DFT results

At the DFT-HSE06 level, interstitial O in carbon (Fd-3m, No. 227) (electrically neutral) (remark: from a small supercell, whose images affect the defect strongly) shows an O-C bond length (2 nearest C atoms) of 1.26 angstrom, a radial force constant kr between O and each of its 2 nearest C neighbours of 61.9 eV/Å², an interatomic distance r(O–C) to the 3rd through 4th closest C atoms of 1.86 angstrom and a k_stretch(O–C) for the 3rd–4th nearest C of 14.2 eV/Å².